[r2SCAN] low-density a-InGaZnO₄ model with ρ = 5.24 g·cm⁻³, Ga atom (bonded to 5 O; to 4 O without the defect; 2.84 Å from the defect) at an O vacancy (charge +2; the missing O was bonded to 1 In, 1 Ga and 1 Zn; nearest metals In at 2.2 Å, Zn at 2.2 Å, Ga at 2.8 Å, Zn at 3.1 Å and In at 3.5 Å) (remark: not checked against measurements; a learned potential made the glass; includes a lasting rearrangement of the glass; without the cell's charged background, about 0.2 eV higher per unit of positive charge; with the core hole its sign may differ): initial-state chemical shift of the Ga 1s binding energy from its mean in the defect-free film = 0.66 eV, defect-induced initial-state shift in the Ga 1s binding energy of the same atom = 0.89 eV